First-principles data

Calculations on the (120) facet of ZnCdO2 (Pna2_1) with r2SCAN yield a surface energy of 0.99 J/m².